Computed values

With MACE-MPA-0 (machine-learned potential), we obtain for Fe3ScC in Pm-3m (on the lattice of Fe3AlC) a bulk modulus B_0 of 230 GPa.
With MACE-MPA-0+D3(BJ) (machine-learned potential), we obtain for hexagonal ordered W0.5Mo0.5STe in P-6m2, hexagonal a bulk modulus B_0 of 44 GPa.
Calculations on rhombohedral ordered InSe0.5S0.5 in R3m, rhombohedral with PET-OMat-S+D3(BJ) (machine-learned potential) yield a bulk modulus B_0 of 29 GPa.
With LDA, we obtain for tetragonal PbGe3 in P-4m2, tetragonal (in the unit cell of SnGe3) a bulk modulus B_0 of 67 GPa.
Calculations on tetragonal Sr2SnTiO6 in P4/mmm, tetragonal with rigid-ion Morse (force field) yield a bulk modulus B_0 of 162 GPa.
With r2SCAN+D3(BJ), we obtain for rhombohedral Mg2TiSiO6 in R3, rhombohedral a bulk modulus B_0 of 198 GPa.
With PET-OMat-S (machine-learned potential), we obtain for AlWN2 in Imm2 a bulk modulus B_0 of 271 GPa.
With GFN1-xTB (tight binding), we obtain for orthorhombic B5N2P3 in Imm2, orthorhombic a bulk modulus B_0 of 220 GPa.